Computed values

SrCaBi2B2S8 in Cm | r²SCAN (remark: doubtful: two programs disagree under PBEsol) | volume: 24.6 Å³/atom
Al4GaN5 in I4/m, no. 87 | rSCAN (remark: doubtful: it includes the strain energy of another functional's geometry) | ΔHf: -1.26 eV per atom
BaP3 in C2/m, no. 12, (100) plane strained biaxially by +1% | r2SCAN50 | calculated E_gap: 3.25 eV
Al2CuTi in P4/mmm, no. 123 | EAM (force field) (remark: doubtful: it relaxed to a cell whose proportions differ from the given one's by over 8%) | C44: 47.18 GPa | Poisson's ratio (Voigt–Reuss–Hill average): 0.303 | longitudinal sound speed in the polycrystalline material: 5.382 km s⁻¹ | transverse elastic wave velocity in the polycrystal: 2.863 km s⁻¹ | Debye temperature ΘD from the average sound velocity: 379.4 K